| Compound | Space group | Theory | Result |
|---|---|---|---|
| Hf4Co7Si6 | Im-3m, #229 | DFT-r2SCAN | imaginary dielectric function ε2 (interband only) at 0.5 eV 2.2; imaginary dielectric function ε2 (interband only) at 0.75 eV 2.3; imaginary dielectric function ε2 (interband only) at 1 eV 25; imaginary dielectric function ε2 (interband only) at 1.25 eV 22; imaginary dielectric function ε2 (interband only) at 1.5 eV 40; imaginary dielectric function ε2 (interband only) at 2 eV 28 |
| B2 ScMg | Pm-3m | DFT-r2SCAN | imaginary dielectric function ε2 (interband only) at 3 eV 6.9; imaginary dielectric function ε2 (interband only) at 5 eV 6.2 |